Computed values

Crystal  Symmetry  System  Functional  Result
BiIn2Se  No. 166  keeping the In2BiTe lattice  r2SCAN  elastic constant C13 24.82 GPa; elastic constant C33 47.38 GPa; elastic constant C44 15.30 GPa; isotropic Poisson ratio (VRH) 0.349; polycrystalline P-wave velocity 2.583 km s⁻¹; aggregate shear-wave velocity V_S 1.244 km s⁻¹
Sc4CoCu3  P4/mmm  -  HSE06  elastic constant C13 58.22 GPa; elastic constant C33 140.9 GPa; elastic constant C44 48.08 GPa; maximum spin magnetic moment on a single atom 1.665 μ_B; isotropic Poisson ratio (VRH) 0.278; polycrystalline P-wave velocity 5.333 km s⁻¹
SrZnGe2O6  R-3  -  PBEsol  elastic constant C13 35.61 GPa; elastic constant C33 182.7 GPa; elastic constant C44 26.85 GPa; isotropic Poisson ratio (VRH) 0.293; polycrystalline P-wave velocity 6.082 km s⁻¹; aggregate shear-wave velocity V_S 3.288 km s⁻¹
AgNi4Ir  No. 156  -  r2SCAN  elastic constant C13 110.5 GPa; elastic constant C33 293.9 GPa; elastic constant C44 46.63 GPa; maximum spin magnetic moment on a single atom 0.902 μ_B; isotropic Poisson ratio (VRH) 0.336; polycrystalline P-wave velocity 4.905 km s⁻¹
GaIr2Fe4Si  No. 115  -  PBEsol  elastic constant C13 209.6 GPa; elastic constant C33 292.6 GPa; elastic constant C44 122.3 GPa; maximum spin magnetic moment on a single atom 2.842 μ_B; isotropic Poisson ratio (VRH) 0.345; polycrystalline P-wave velocity 5.409 km s⁻¹
In2GaSe2S  P3m1  -  rev-vdW-DF2  elastic constant C13 12.43 GPa; elastic constant C33 34.06 GPa; elastic constant C44 10.01 GPa; isotropic Poisson ratio (VRH) 0.260
CuAgRb2Te2  No. 187  keeping the K2AgCuTe2 lattice  r2SCAN  elastic constant C13 22.06 GPa; elastic constant C33 40.19 GPa; elastic constant C44 20.24 GPa; isotropic Poisson ratio (VRH) 0.270; polycrystalline P-wave velocity 3.487 km s⁻¹; aggregate shear-wave velocity V_S 1.959 km s⁻¹
1T-TaTe2  P-3m1  -  BEEF-vdW  elastic constant C13 10.00 GPa; elastic constant C33 24.90 GPa; elastic constant C44 8.24 GPa; isotropic Poisson ratio (VRH) 0.225
RuGe2  No. 123  -  r2SCAN  elastic constant C13 75.39 GPa; elastic constant C33 323.7 GPa; elastic constant C44 62.73 GPa; isotropic Poisson ratio (VRH) 0.278; polycrystalline P-wave velocity 5.399 km s⁻¹; aggregate shear-wave velocity V_S 2.995 km s⁻¹
Sr2PI  R-3m  -  PBEsol  elastic constant C13 19.10 GPa; elastic constant C33 47.60 GPa; elastic constant C44 19.30 GPa; isotropic Poisson ratio (VRH) 0.245; polycrystalline P-wave velocity 3.731 km s⁻¹; aggregate shear-wave velocity V_S 2.169 km s⁻¹
WC-type MoN  No. 187  -  r2SCAN  elastic constant C13 238.1 GPa; elastic constant C33 754.8 GPa; elastic constant C44 128.1 GPa; isotropic Poisson ratio (VRH) 0.290; polycrystalline P-wave velocity 8.225 km s⁻¹; aggregate shear-wave velocity V_S 4.476 km s⁻¹
Ni4Mo  No. 166  keeping the MoPd4 lattice  PBEsol  elastic constant C13 -12.60 GPa; elastic constant C33 66.92 GPa; elastic constant C44 32.25 GPa; maximum spin magnetic moment on a single atom 0.707 μ_B; isotropic Poisson ratio (VRH) 0.257; polycrystalline P-wave velocity 2.687 km s⁻¹